{"formula": "Sn2GeF8", "sg": "C2/m", "xc": "r2SCAN+rVV10", "occupation n_5s per Sn atom": 1.8, "band center ε_5s − E_VBM of occupied Sn states [eV]": -2.76, "occupation n_5p per Sn atom": 0.8, "band center ε_5p − E_VBM of occupied Sn states [eV]": -3.49, "occupation n_4s per Ge atom": 0.5, "band center ε_4s − E_VBM of occupied Ge states [eV]": -9.26}
{"formula": "FrCeS2", "sg": "No. 194", "xc": "r2SCAN+rVV10", "Ce spin moment magnitude (with SOC) [Bohr magnetons]": 0.98, "total spin moment M_spin with spin–orbit coupling (SOC) [μB per formula unit]": 0.99}
{"formula": "Li6AuSn", "sg": "No. 166", "xc": "r²SCAN", "CIE L*": 83, "color coordinate a*": -2, "CIELAB yellow-blue coordinate b*": 16, "colour coordinate C* (CIELAB)": 16}
{"formula": "Pt2O3F2", "sg": "No. 2", "xc": "r²SCAN", "single-crystal elastic constant C44 [GPa]": 32.7, "single-crystal elastic constant C55 [GPa]": 50.0, "single-crystal elastic constant C66 [GPa]": 97.2, "single-crystal elastic constant C14 [GPa]": 13.4, "single-crystal elastic constant C15 [GPa]": -3.9, "single-crystal elastic constant C16 [GPa]": -14.1}
{"formula": "RbKPuF6", "sg": "P-31c", "xc": "r²SCAN", "saturation magnetic polarisation Js [T]": 0.24}
{"formula": "Ca5Pa3N8", "sg": "No. 166", "xc": "r²SCAN", "N(EF) with SOC [per eV per atom]": 0.51}
{"formula": "Sr4Bi11", "sg": "No. 2", "xc": "r2SCAN+rVV10", "average Sr Bader charge [e]": 1.35, "average Bi Bader charge [e]": -0.49}
{"formula": "VO2Te", "sg": "No. 12", "xc": "r2SCAN+U+rVV10", "modulus of rigidity [GPa]": 26.3, "tensile modulus [GPa]": 69.0, "Poisson's coefficient ν": 0.31, "crystallographic density Dx [g cm⁻³]": 5.45, "bulk modulus (K) [GPa]": 33.5, "elastic anisotropy (universal index)": 43}